Zn₂Sc₂O₅ (R3m) / DFT (r2SCAN) (remark: signs depend on the cell's orientation) / ionic part of the EO coefficient r22: 0.41 pm/V / ionic part of the EO coefficient r33: 0.30 pm/V / ionic part of the EO coefficient r51: -0.10 pm/V / ionic part of the EO coefficient r13: -0.08 pm/V